Calculated properties

At the transition-state theory on HSE06-D3(BJ)//r2SCAN+rVV10 level, the reaction SiH4(g) → SiH3* + H* (dissociative adsorption) at the two atoms of the upper terrace's last dimer (bare Si and bare Si) on otherwise H-terminated Si(001)-(2×1) with rebonded SB steps (lateral cell area of 4.73 nm²) (remark: r2SCAN+rVV10 missed its lab check on barriers) shows a log10 k (s⁻¹) for barrier crossing from the adsorbed state, 800 °C of 9.8.
At the LAK on r2SCAN geometries level, an In atom (bonded to 6 O; to 5 O without the defect; 3.42 Å from the defect) at an O vacancy holding two H (charge 0; as two H on metals; the missing O was bonded to 2 In and 2 Zn; nearest metals In at 1.9 Å, In at 2.2 Å, Zn at 2.3 Å, Zn at 2.3 Å and Ga at 3.4 Å) in underdense amorphous InGaZnO4 of density 5.24 g/cm³ (remark: such values missed their lab check, which had only other elements; a learned potential made the glass; the sign means little, as η is near 1) shows a quadrupole coupling constant C_Q of ¹¹⁵In of 224 MHz.
According to r2SCAN + transition-state theory with r2SCAN vibrations, Rh2 Si1 (Pnma) (Si-rich by 0.2 at.%) (remark: this method missed its lab check on diffusion in compounds; a lower path may exist) has an Arrhenius activation energy of the c-axis mass-transport diffusion coefficient of complete formula units (not a tracer coefficient) at 300 °C of 2.04 eV, a log10 of the mass-transport (not tracer) diffusion coefficient of whole formula units in cm²/s at 100 °C along the c axis of -30.1, a log10 of the mass-transport (not tracer) diffusion coefficient of whole formula units in cm²/s at 300 °C along the c axis of -20.5, a log10 of the mass-transport (not tracer) diffusion coefficient of whole formula units in cm²/s at 400 °C along the c axis of -17.8, a D_0 for net transport of whole formula units (not tracer), ∥ c of 0.003 cm²/s and a ΔV* of the net-transport diffusivity of whole formula units (not tracer), along c of 0.90 atomic volumes.
According to ωB97M-V/SMD//B3LYP-D4, the aqueous reaction in which the HO2⁻ anion oxidizes the gallium–phosphorus bond of the GaP model cluster Ga(OH)2(H2O)-PH2 (3 additional explicit waters, etchant concentration 1 mol L⁻¹, via a stepwise oxidation mechanism, not the lowest route located) (remark: this method missed its lab check; probably too high, as this functional overestimates saddles with a long O-O bond; the metal has fewer neighbors than in many solids, so may react far more easily than its film; the metal may hold too few waters; ωB97M-V's barriers on metals are below measured ones) has an overall free-energy barrier ΔG‡ (25 °C, largest climb from the reactants or any earlier minimum) of 107.3 kJ/mol.
According to r2SCAN+rVV10, wurtzite AlN with 8.33% Lu on the cation sublattice ((0001)-oriented film at +1% biaxial strain, single Al44Lu4N48 special quasirandom structure) (remark: not checked against measurements) has a cell parameter a of 3.188 Å and a unit-cell parameter c of 4.973 Å.
According to PBE0-D3(BJ)//ωB97X-D3(BJ), the gas-phase dissociative ionization e⁻ + SnH2(NMe2)2 → SnH2(NMe2) + NMe2⁺ + 2 e⁻ (remark: not checked against measurements; a ground state's spin is unsure; the ion is taken intact, though it has a lower isomer) has a thermochemical threshold at 0 K of 10.97 eV.
According to r2SCAN, a carbon–hydrogen defect pair (C_Si–H_i) in quartz (silica) (P3221) (charge +1, C1 symmetry, local vibrational mode: the 5th highest of 6, a bend or wag of H across its bond to O, in a phonon gap) (remark: its lab check passed, but had no case like this) has a harmonic vibrational frequency of 1017 cm-1.
At the r2SCAN+rVV10 level, tetragonal (P42/nmc) ZrO2 (clamped to the polar phase's (011) plane at 0% biaxial strain, in its own lowest orientation) (remark: this method missed its lab check) shows a tr(ε^S)/3 (static, relative) of 53.2, a static permittivity normal to the film at fixed strain, with its fourfold axis in the film's plane of 72.6, a minimum principal value of the static relative permittivity tensor at fixed strain of 17.8, a second-largest principal static permittivity at constant strain of 69.1 and a greatest principal value of the static relative permittivity tensor at zero strain change of 72.6.